When the NiPdSi2(100) surface (Pmn2_1) (10.2 Å thick film) is calculated with revPBE, the E_vac − EF is 4.4 eV.
When the ordered PtGe0.5Si0.5(100) surface (Pmn2_1) (3.7 Å thick film) is calculated with PBE, the E_vac − EF is 4.8 eV.
We ran PBEsol on the MnLaSi2(001) surface (Cmcm) (6.0 Å thick film) and found that its E_vac − EF is 3.6 eV.
When the NbTaC(11-20) surface (P3m1) (4.7 Å thick film) is calculated with PBE, the E_vac − EF is 3.5 eV.
When a slab cut parallel to the (001) plane of Nb (niobium) (thickness ≈ 10 Å, Ag substituted for the outermost Nb) is calculated with PW91, the E_vac − EF is 4.1 eV.
We ran r²SCAN on an isolated sheet of Sn2TiSe6 (C2/m) (N = 2 layers) and found that its E_vac − EF is 5.8 eV.
When the NiPtCo2Fe2(010) surface (Amm2) (5.5 Å thick film) is calculated with PBEsol, the E_vac − EF is 4.9 eV.
Measurements on Fe (γ) find a work function of 4.68 eV (polycrystal, high-temperature phase, photoelectric). When the (10-10) surface of hcp Fe (P63/mmc) (8.5 Å film) is calculated with PBE (remark: doubtful), the E_vac − EF is 4.8 eV.
When the ordered In0.75Ga0.25Bi(001) surface (I-42m) (4.9 Å thick film) is calculated with optB88-vdW, the E_vac − EF is 4.5 eV.
We ran PBEsol on the (110) surface of B2 PdAl (Pm-3m) (8.7 Å film) and found that its E_vac − EF is 4.9 eV.
When the (100) surface of Mn2Sb (P4/nmm) (3.9 Å film) is calculated with PBEsol (remark: not the ground state), the E_vac − EF is 4.2 eV.
We ran PBE+D3 on the (110) surface of CuSn4 (Ccce) (11.1 Å film) and found that its E_vac − EF is 4.0 eV.
We ran PBEsol on the Al3CoRhRu(010) surface (Amm2) (4.1 Å thick film) and found that its E_vac − EF is 4.9 eV.
We ran PBE on the (11-20) surface of AlNbN2 (R-3m) (7.2 Å film) and found that its E_vac − EF is 3.7 eV.
When the ordered Sb2Te2.5Se0.5(010) surface (Cm) (6.3 Å thick film) is calculated with LDA, the E_vac − EF is 4.5 eV.
When an isolated sheet of C (carbon) is calculated with r²SCAN, the E_vac − EF is 4.3 eV.
When the CrMoSi2(001) surface (P2_1) (9.4 Å thick film) is calculated with RPBE (remark: doubtful), the E_vac − EF is 3.7 eV.
We ran LDA on the AlCuCoW(110) surface (P4mm) (7.9 Å thick film) (remark: doubtful) and found that its E_vac − EF is 4.8 eV.
We ran PBE on an As atom occupying a S lattice site (site 1 of 2) in a sheet of Hf3S5Se (dopant: As, 5%) and found that its E_vac − EF is 6.1 eV.
We ran PBEsol on a Tl atom occupying a Ge lattice site in a sheet of GeSe (germanium selenide) (dopant: Tl, 12.5%) (remark: doubtful) and found that its E_vac − EF is 4.4 eV.
We ran PW91 on the CuGa2(110) surface (Fm-3m) (10.2 Å thick film) and found that its E_vac − EF is 4.5 eV.
When the B20 GaPt(001) surface (5.0 Å thick film) is calculated with r²SCAN, the E_vac − EF is 4.9 eV.
When a slab cut parallel to the (001) plane of HfSi2 (hafnium disilicide) (thickness ≈ 9 Å, Ti substituted for the outermost Hf) is calculated with PBEsol, the E_vac − EF is 4.6 eV.
When a neutral Ti vacancy in a sheet of TiS3 (32-atom cell) is calculated with r²SCAN (remark: doubtful), the E_vac − EF is 5.3 eV.
When a slab cut parallel to the (001) plane of NiSi (nickel monosilicide) (thickness ≈ 11 Å, Co substituted for the outermost Ni) is calculated with PBEsol, the E_vac − EF is 4.6 eV.
Experiment gives Pd (fcc (A1), Fm-3m) a work function of 4.99 eV. We ran PBE on the hexagonal close-packed palladium(10-10) surface (14.1 Å thick film) and found that its E_vac − EF is 5.2 eV.
When the (100) surface of NaMnP (P4/nmm) (5.6 Å film) is calculated with PBE, the E_vac − EF is 3.1 eV.
We ran r2SCAN+rVV10 on the NiRuGe2(100) surface (P2_1) (14.3 Å thick film) and found that its E_vac − EF is 4.5 eV.
When a sheet of NbSe2 (P63/mmc) (3 layers) is calculated with PBE+D3(BJ), the E_vac − EF is 5.0 eV.
We ran r2SCAN+rVV10 on the (100) surface of orthorhombic NiGe (Pnma) (5.3 Å film) and found that its E_vac − EF is 4.7 eV.
We ran BLYP on the (101) face of Mn2B (dimanganese boride) (I4/mcm) (4.8 Å thick film) (remark: doubtful) and found that its E_vac − EF is 4.0 eV.
In experiments on the (001) surface of Al (Fm-3m), the work function is 4.41 eV (fcc, (001) face). We ran r2SCAN+D4 on the (001) surface of Al (Fm-3m) (8.0 Å film) and found that its E_vac − EF is 4.4 eV.